Simulation summary

- MnFe5CoNi (Immm), -1.5% biaxial strain in the (001) plane: r2SCAN meta-GGA density of states within about 0.2 eV of the Fermi level 0.585 states/eV per atom, spin polarisation near the Fermi level -41.81 %, largest spin moment on one atom 2.792 μB